r2SCAN meta-GGA predicts that Ia-3 In₂O₃ with 9.5×10²⁰ Zr atoms/cm³ occupying 3.12% of the In positions (periodic array of neutral dopants, site beside 6 O, at the undoped r2SCAN lattice, site symmetry 2) (remark: not checked against measurements; another form is close in energy, and other methods may prefer it) has a fractional lattice constant change divided by dopant number density of 1.55 Å^3 and a calculated lattice-strain component of ΔE_g upon doping of -0.025 eV.
r2SCAN meta-GGA gives boron-doped Si₃Ge (P-4m2) containing 7.5×10²⁰ cm⁻³ of substitutional B_Si (2.08% of that sublattice) (ordered alloy, periodic array of neutral dopants, site beside 4 Si, at the undoped r2SCAN lattice, site symmetry -42m) (remark: not checked against measurements; another form is close in energy, and other methods may prefer it) a fractional lattice constant change divided by dopant number density of -6.11 Å^3 and a calculated lattice-strain component of ΔE_g upon doping of -0.035 eV.